wurtzite CdSe was studied in HSE06 hybrid DFT, where its computed bandgap energy equals 1.66 eV. In experiments on it, the band gap is 1.74 eV (300 K).

Within SevenNet-0 (machine-learned potential), Fe6GaBi (P-6m2) is found to have a polycrystalline shear modulus in the Voigt-Reuss-Hill approximation of 24.55 GPa, a Young's modulus (Voigt–Reuss–Hill average) of 68.46 GPa, a stiffness matrix element C11 of 139.2 GPa, a stiffness matrix element C12 of 90.83 GPa, a stiffness matrix element C13 of 88.73 GPa and a stiffness matrix element C33 of 160.2 GPa.

Within DFT (PBEsol), Cu1 In2 Sn2 (C2/c) is found to have an average volume per atom of 22.8 Å3/atom.

Within PBE+D3(BJ), B1 Ga1 N1 P1 (P-6m2) (at 1 GPa) is found to have a computed bandgap energy of 0.81 eV.

Co1 O6 Ta2 (P42/mnm) (spins ferromagnetic) was studied in revTPSS (remark: doubtful: it includes the strain energy of another functional's geometry), where its formation energy from the elements equals -2.33 eV per atom.

ZrSnSe4 (P2/m) (+3% biaxial strain in the (100) plane, other dimensions held) was studied in PBE+D3(BJ) (remark: doubtful: the k-mesh, or the interpolation on it, may be too coarse), where its electronic density of states near the Fermi level (within about 0.2 eV) equals 0.240 states/eV per atom.

Cr1 Li4 Mn3 O8 (P-1) was studied in PBE+U, where its net magnetic moment μ equals 0.06 μB/atom.

Within HSE06 hybrid DFT, Al2 Lu1 O6 Sc1 (P-3m1) is found to have a computed minimum vertical band gap of 5.926 eV.